Within DFT-r2SCAN, the potassium iridium selenide KIrSe2 (P-3m1, #164) is found to have a heat of formation of -0.77 eV per atom. Within DFT-HSE06, the calcium cerium silver sulfide Ca2CeAgS4 (P2/m, #10) (remark: doubtful: it includes the strain energy of another functional's geometry) is found to have a heat of formation of -1.93 eV per atom. the zinc germanide Zn2Ge (Fm-3m, #225) was studied in DFT-PBEsol, where its heat of formation equals 0.09 eV per atom. U2N2S (P-3m1, #164) was studied in DFT-r2SCAN (remark: doubtful), where its heat of formation equals -1.90 eV per atom. LaDyCu2Si2 (P-3m1) was studied in DFT-r2SCAN, where its heat of formation equals -0.67 eV per atom. Within DFT-r2SCAN, the tungsten tin platinum sulfide WSnPt2S8 (C2/m, #12) is found to have a heat of formation of -0.42 eV per atom. Nb4Te5S3 (Cm) was studied in PET-OMat-S (machine-learned potential) (remark: doubtful: it includes the strain energy of another functional's geometry), where its heat of formation equals -0.66 eV per atom. Within DFT-HSE06, the lutetium iron silicide LuFeSi (P-62m, #189) (remark: doubtful: the cell isn't fully relaxed) is found to have a heat of formation of -0.56 eV per atom. Pb3Cd2S3Se2 (Imm2, #44) was studied in DFT-r2SCAN, where its heat of formation equals -0.54 eV per atom. Within SevenNet-l3i5+D3(BJ) (machine-learned potential), SnPt2O6 (C2/m) is found to have a heat of formation of -0.80 eV per atom. the strontium magnesium bismuth oxide SrMgBi4O8 (Cm, #8) was studied in r2SCAN+D3(BJ), where its heat of formation equals -1.78 eV per atom. the niobium tin arsenide Nb6Sn2As (P-62m, #189) was studied in DFT-r2SCAN, where its heat of formation equals -0.29 eV per atom.